Calculated properties

[PBEsol] β-tin silicon (space group I41/amd), (110) surface, 21.9 Å thin film: γ_surf = 1.3 J m-2; vs lab value: Si (Fd-3m): surface energy = 1.81 J/m² (single crystal, (110) face, double cantilever beam)
[PET-MAD-S 1.6 (machine-learned potential)] NaTlF2 (space group R-3m), (11-20) surface, 5.2 Å thin film: γ_surf = 0.4 J m-2
[PBEsol+D3] cotunnite-type barium chloride, (001) surface, 9.4 Å thin film (remark: doubtful: it includes the strain energy of another functional's geometry): γ_surf = 0.4 J m-2
[PBE] beta-molybdenum disilicide, (0001) surface, 4.4 Å thin film: γ_surf = 2.0 J m-2
[PBE] Ni2GeSi (space group P21/m), (010) surface, 5.1 Å thin film: γ_surf = 1.5 J m-2
[PBEsol] TaHfSi (space group Pnma), (010) surface, 3.6 Å thin film: γ_surf = 2.7 J m-2
[revPBE+D3(BJ)] rock-salt cadmium oxide, (001) surface, 16.3 Å thin film (remark: doubtful: it includes the strain energy of another functional's geometry): γ_surf = 1.0 J m-2; vs lab value: CdO (Fm-3m): mean surface energy = 0.5 J/m² (rough surface enthalpy from heat of dissolution of powder, heat of solution calorimetry)
[PET-MAD-S 1.6 (machine-learned potential)] NbTaN2 (space group Imm2), (100) surface, 7.4 Å thin film: γ_surf = 3.4 J m-2
[PBE] ZrO2 (space group P42/nmc), (100) surface, 3.6 Å film: γ_surf = 0.8 J m-2; vs lab value: ZrO2 (tetragonal, P42/nmc): mean surface energy = 0.9 J/m² (nanostructure, surface enthalpy, nanocrystalline samples, area from XRD crystallite size, oxide melt solution calorimetry)
[PET-OMat-S (machine-learned potential)] NaGeN (space group P63mc), (11-20) surface, 9.3 Å thin film: γ_surf = 0.7 J m-2
[PBE] Al2GaAs2Sb (space group Cm), (010) surface, 8.4 Å thin film: γ_surf = 0.6 J m-2
[PBE] PdPtGe2 (space group P21/m), (010) surface, 7.3 Å thin film (remark: doubtful: it includes the strain energy of another functional's geometry): γ_surf = 1.1 J m-2
[PBEsol] Ta3Ge4Si2 (space group C2), (001) surface, 6.7 Å thin film: γ_surf = 2.3 J m-2
[SevenNet-0 (machine-learned potential)] Nb2AsP (space group Imm2), (010) surface, 5.1 Å film: γ_surf = 1.9 J m-2
[PBE] SrSiN2 (space group P21/c), (010) surface, 10.9 Å thin film (remark: doubtful: it includes the strain energy of another functional's geometry): γ_surf = 1.5 J m-2
[PBEsol] Mo2W (space group Cmcm), (001) surface, 11.1 Å thin film: γ_surf = 3.3 J m-2